| formula | system | method | remark | result |
|---|---|---|---|---|
| bare Ir(111) slab | C atom (in a molecule with no bond to the surface; bonded to 3 H and Si; one of 6 alike) of intact adsorbed SiMe3(NHSiMe3), coverage 0.98 per nm² | RPBE ΔSCF on r2SCAN+rVV10 geometries | not checked against measurements; at best metastable, as a reacted form is lower; the hole is probably overscreened in this small cell | core-level C 1s binding-energy shift (relative to C bonded to 3 H and Si in gaseous SiMe3(NHSiMe3), after adding the adsorbate-free surface's work function) -0.24 eV |
| bare monoclinic HfO2(-111) | C atom (in C2H6N; bonded to 3 H and N; one of 2 alike) of the adsorbed product of the step Sn(NMe2)4 → Sn(NMe2)3* + NMe2*, coverage 0.76 per nm² | r2SCAN ΔSCF on r2SCAN+rVV10 geometries | not checked against measurements; the product may have lower forms | core-level C 1s binding-energy shift (relative to C bonded to 3 H and N in gaseous Sn(NMe2)4) -0.99 eV; initial-state part of the C 1s shift (relative to C bonded to 3 H and N in gaseous Sn(NMe2)4) 0.10 eV; final-state (screening) part of the C 1s shift (relative to C bonded to 3 H and N in gaseous Sn(NMe2)4) -1.09 eV |
| hydroxylated α-Al2O3(0001), with 15.3 bridging OH per nm² | C atom (in a molecule with no bond to the surface; bonded to 2 H, N and C; one of 4 alike) of intact adsorbed Hf(NEtMe)4, coverage 0.73 per nm² | r2SCAN ΔSCF on r2SCAN+rVV10 geometries | not checked against measurements | core-level C 1s binding-energy shift (relative to C bonded to 2 H, N and C in gaseous Hf(NEtMe)4) -0.73 eV; initial-state part of the C 1s shift (relative to C bonded to 2 H, N and C in gaseous Hf(NEtMe)4) 0.13 eV; final-state (screening) part of the C 1s shift (relative to C bonded to 2 H, N and C in gaseous Hf(NEtMe)4) -0.86 eV |
| low-cristobalite SiO2 (101) facet terminated by single silanols at 4.9/nm² | C atom (in C9H17N2O3Zr; bonded to H, 2 C and Zr; C-C 1.38 to 1.42 Å, C-Zr 2.53 Å) of the adsorbed product of the step O-Zr(C5H5)(NMe2)2* + O3 → O-Zr(NMe2)2(C5H5O3)* (earlier: ZrCp(NMe2)3 binds at O-H and loses NMe2 as HNMe2), coverage 0.61 per nm² | HSE06 ΔSCF on r2SCAN+rVV10 geometries | not checked against measurements; the product may have lower forms; less sure, as electrons probably drifted into a level that the hole pulls down | core-level C 1s binding-energy shift (relative to C bonded to H, 2 C and Zr in gaseous ZrCp(NMe2)3) 1.31 eV |